Calculated properties

compound  system  method  remark  core-level O 1s binding energy (from the vacuum level of the adsorbate-free surface, calibrated to one measured line) [eV]  core-level O 1s binding-energy shift (relative to the substrate's own line) [eV]
hydroxylated monoclinic HfO2(001), with 7.6 bridging OH per nm²  surface O atom (bonded to 2 Hf, and to O of the adsorbate; accepting an H bond from O; 0.2 Å below the adsorbate-free surface's top heavy atom) beside adsorbed atomic O, coverage 0.95 per nm²  PBEsol ΔSCF on r2SCAN+rVV10 geometries  its lab check passed, but had no case like this  537.48  2.07
α-cristobalite SiO2(101) with 4.9 single silanols per nm²  O atom (in C4H10GaO3; bonded to C and O) of the adsorbed product of the step O-GaEt2* + O3 → O-GaEt(CH2CH2-OOOH)* (earlier: GaEt3 binds at O-H and loses Et as C2H6), coverage 0.61 per nm²  HSE06 ΔSCF on r2SCAN+rVV10 geometries  its lab check passed, but had no case like this; the product may have lower forms; less sure, as electrons probably drifted into a level that the hole pulls down  538.97  1.02